DFT results

| Formula | Symmetry | Case | Functional | Remark | Change in work of separation per Pt solute atom vs. the undoped crystal, without surface relaxation [eV] | Rigid-block cohesive strength estimated at the separation of maximum traction in PBEsol [GPa] | Relative change in maximum cleavage stress compared with the pristine crystal, estimated at the PBEsol peak-stress separation [%] |
|---|---|---|---|---|---|---|---|
| Co | P63/mmc, No. 194 | decohesion at a (0001) layer of platinum atoms substituting for cobalt, Pt areal density 4.78 nm⁻², i.e. 1 per 4 in-plane primitive cells, uncharged cell, interlayer spacing 1.98 Å at the cut | RPBE on rescaled PBEsol geometries | not checked against measurements | -0.50 | 27.3 | -5.7 |